First-principles data

reaction TaCl2Br3⁺(g, rearranged) → TaClBr3(g) + Cl⁺(g) by ωB97M-V//ωB97X-D3(BJ) (remark: not checked against measurements) -> energy of dissociation at 0 K 7.00 eV
gas-phase dissociation Ni(dmap)2⁻ → Ni(dmap)⁻ + dmap, dmap: 1-dimethylamino-2-propoxo by ωB97M-V//ωB97X-D3(BJ) (remark: not checked against measurements; the double hybrid and the other functionals disagree; a ground state's spin is unsure) -> energy of dissociation at 0 K 4.41 eV
dissociation of CuBr⁻ into Cu and Br⁻ in the gas phase by ωB97M-V//ωB97X-D3(BJ) (remark: not checked against measurements) -> energy of dissociation at 0 K 1.34 eV
gas-phase dissociation Ni(CO)3(NCMe)⁺ → Ni(CO)3 + MeCN⁺, NCMe: acetonitrile by ωB97M-V//ωB97X-D3(BJ) (remark: not checked against measurements; the double hybrid and the other functionals disagree; far from the other functionals) -> energy of dissociation at 0 K 5.90 eV
gas-phase dissociation WOCl4(SMe2)⁻ → WOCl3(SMe2) + Cl⁻ by ωB97M-V//ωB97X-D3(BJ) (remark: not checked against measurements; far from the other functionals) -> energy of dissociation at 0 K 2.22 eV
gas-phase reaction CoOI2⁻ → CoOI + I⁻ by ωB97M-V//ωB97X-D3(BJ) (remark: not checked against measurements) -> energy of dissociation at 0 K 2.30 eV
the gas-phase dissociation TaO2I⁻ → TaO2⁻ + I by ωB97M-V//ωB97X-D3(BJ) (remark: not checked against measurements) -> energy of dissociation at 0 K 3.68 eV
the gas-phase dissociation InCl(OMe)⁺ → InCl + OCH3⁺ (rearranged) by ωB97M-V//ωB97X-D3(BJ) (remark: not checked against measurements) -> energy of dissociation at 0 K 0.38 eV
gas-phase dissociation SnMeCl3⁻ → SnCl3⁻ + CH3 by ωB97M-V//ωB97X-D3(BJ) (remark: not checked against measurements) -> energy of dissociation at 0 K 0.57 eV
the gas-phase dissociation BMe2(OMe)⁺ → BMe(OMe) + CH3⁺ by ωB97M-V//ωB97X-D3(BJ) (remark: not checked against measurements) -> energy of dissociation at 0 K 4.60 eV
gas-phase dissociation ZnH(iPr)⁺ → ZnH⁺ + iPr by ωB97M-V//ωB97X-D3(BJ) (remark: not checked against measurements) -> energy of dissociation at 0 K 2.15 eV
the gas-phase dissociation SnH3(iPr)⁺ (in loosely held pieces) → SnH2(iPr)⁺ + H by ωB97M-V//ωB97X-D3(BJ) (remark: not checked against measurements) -> energy of dissociation at 0 K 1.76 eV